Within r2SCAN+rVV10, Cu2Sn3SiN4 (P-421m) is found to have a magnetic moment of 0.0 μB per atom. Within r2SCAN, tetragonal ordered AlAs0.5P0.5 (I-42d) is found to have a formation energy from the elements of -0.7 eV/atom. Within r2SCAN+U, monoclinic BaCoInO4 (P21) is found to have a magnetic moment of 0.0 μB per atom. orthorhombic Ca2Y2O5 (Cmcm) was studied in r2SCAN, where its cell volume per atom equals 14 Å³ per atom. rhombohedral Ba6SrI14 (R-3) was studied in HSE06, where its computed bandgap equals 4.4 eV. monoclinic Ba3O2(O2) (C2/m) was studied in r2SCAN, where its ρ equals 5.79 g/cm3, its energy above the convex hull of competing phases equals 14 meV/atom and its cohesion energy equals 4.95 eV/atom. tetragonal Nb5O6 (P4/mmm) was studied in r2SCAN, where its magnetic moment equals 0.0 μB per atom. the (0001) rhombohedral Co8AlSi4 surface (R-3m) was studied in r2SCAN, where its E_surf equals 2.2 J/m². triclinic rhodium vanadate (RhVO4) (P-1) was studied in HSE06, where its computed smallest direct band-gap energy Eg,dir equals 1.36 eV. Within r2SCAN, trigonal NaSc5Ti2VN9 (P3m1) is found to have a shear modulus of 128 GPa and a Young's modulus (Y) of 315 GPa. Within r2SCAN, monoclinic GeN (C2/m) is found to have a cell volume per atom of 14 Å³ per atom. Within r2SCAN, FeSiN2 (Pna21) is found to have a cell volume per atom of 10 Å³ per atom. Within r2SCAN+U, orthorhombic MgNiZrO4 (Pnma) is found to have a cell volume per atom of 10 Å³ per atom. Within a learned potential, on a structure that the potential relaxed and DFT didn't, tetragonal ZnNiGa2Te4 (I-4) is found to have a volume after relaxation with a machine-learning interatomic potential instead of DFT of 26.93 Å³ per atom, a MLIP formation energy (MLIP-relaxed structure, no DFT relaxation) of -0.338 eV/atom and a machine-learned force field energy above the hull of competing phases (MLFF-optimised geometry, not optimised by DFT) of 126 meV/atom. Within r2SCAN+rVV10, rhombohedral FeGeTe3 (R3m) is found to have a formation energy from the elements of 0.0 eV/atom. Within r2SCAN+U, monoclinic MoOF2 (C2) is found to have a magnetic moment of 0.3 μB per atom.